{"formula": "VNbSe5", "sg": "C2, monoclinic", "xc": "r²SCAN", "remark": "doubtful: the cell and its end members may not have kept one structure", "enthalpy of mixing ΔH_mix from the C2/c end members Nb2Se5 and V2Se5 [meV/atom]": 95.33}